First-principles data

Calculations on an SnS-type monolayer of SiGeS2 (Si and S above, Ge and S below) (in a form with no polar shift, on the polar form's lattice) with GGA-PBEsol (remark: not checked against measurements; the gap closes away from the polar form, so it's sensitive to the k-mesh) yield a total energy with respect to the polar structure of 634.35 meV per 4-atom cell.
With GGA-PBEsol, we obtain for monolayer PbGeSSe adopting the SnS structure, with Ge and S located above Pb and Se (polar shift rotated to zigzag, polar-phase lattice parameters) (remark: not checked against measurements) a total energy with respect to the polar structure of 178.48 meV per 4-atom cell.